{"compound": "In6AlAs6Sb", "space_group": "R3m", "system": "neutral As_{In} defect (site 3 of 6), 42 atoms/cell", "method": "r²SCAN+rVV10", "theoretical gap between filled and empty levels [eV]": 0.132}
{"compound": "Cu2HgSnSeTe3", "space_group": "Cm", "system": "S_{Se} defect, 1 in every 4 substituted", "method": "r2SCAN meta-GGA", "density of states within about 0.4 eV of the Fermi level [states/eV per atom]": 0.127}
{"compound": "CaCu4Zn4", "space_group": "I4/m", "system": "(100)-oriented surface, thickness t = 8.2 Å", "method": "HSE06 hybrid DFT", "theoretical band gap [eV]": 0.00}
{"compound": "V3Si2", "space_group": "P4/mbm", "system": "(100)-oriented surface, thickness t = 9.5 Å", "method": "DFT-LDA", "remark": "doubtful: it includes the strain energy of another functional's geometry", "surface energy [J/m2]": 3.11}
{"compound": "Cd8S7Se", "space_group": "Pmm2", "system": "neutral S vacancy (site 1 of 5), 32-atom cell, from the pure elements", "method": "r²SCAN+D3(BJ)-ATM", "formation energy [eV]": 3.39}
{"compound": "Cr23C6", "space_group": "Fm-3m", "system": "Mn substituting for Cr (3-fold site), 1 in 23", "method": "PET-OMat-S (machine-learned potential)", "substitution energy [eV]": -0.04}
{"compound": "Ru4CuAl5", "space_group": "P4/mmm", "method": "PET-OMAD-S (machine-learned potential)", "formation energy [eV/atom]": -0.60}
{"compound": "Hf3Ti2Se8Te2", "system": "S_{Se} defect (site 1 of 8) in a sheet, 1 in every 16 substituted", "method": "r²SCAN+D3(BJ)", "work function [eV]": 5.23}
{"compound": "Pt2In3Ga", "space_group": "Pn-3m", "method": "DFT (PBEsol)", "volume [Å³/atom]": 20.5}
{"compound": "Pb2TiSnO6", "space_group": "R3", "system": "neutral Pb vacancy (site 1 of 2), 30-atom cell, from the pure elements", "method": "r2SCAN meta-GGA", "formation energy [eV]": 4.72}
{"compound": "V4AuSiC2", "space_group": "P-6m2", "method": "DFT (PBEsol)", "formation energy [eV/atom]": -0.54}
{"compound": "Sc2C3N6", "space_group": "C2/m", "system": "neutral N vacancy (site 1 of 3), 33-atom cell", "method": "r2SCAN meta-GGA", "theoretical widest gap near the Fermi level [eV]": 2.261, "theoretical gap between filled and empty levels [eV]": 0.000}
{"compound": "Ba2N2Cl", "space_group": "C2/c", "method": "r2SCAN meta-GGA", "volume [Å³/atom]": 23.6}
{"compound": "HfTi2Al4", "space_group": "I4/mmm", "system": "In_{Al} defect, 1 in every 16 substituted", "method": "r2SCAN meta-GGA", "density of states within about 0.4 eV of the Fermi level [states/eV per atom]": 0.667}
{"compound": "LaRh2PtB", "space_group": "P4/mmm", "system": "neutral N_{i} defect, pure-element reservoirs, 30-atom supercell", "method": "r²SCAN+SOC", "remark": "doubtful: it includes the strain energy of another functional's geometry", "formation energy [eV]": 1.14}
{"compound": "ZrTi2N3", "space_group": "C2/m", "method": "WC", "volume [Å³/atom]": 10.3}